First-principles data

We ran RPBE on r2SCAN geometries on the recoil ejection of HfCl4 from the surface of amorphous HfO₂ with 6.7 OH per nm², then with OH replaced by Cl at 6.7 per nm² (kick along the outward normal to the group HfCl4 as a whole with ligands that it shared with its neighbours, which has 2 Hf-O and 4 Cl-Hf bonds to the surface and whose Hf lies 2.37 Å below the highest atom, 1.19 nm² cell at 0 K) (remark: not checked against measurements; a learned potential made the glass) and found that its neutral HfCl₄ removal energy at frozen geometry is 10.29 eV.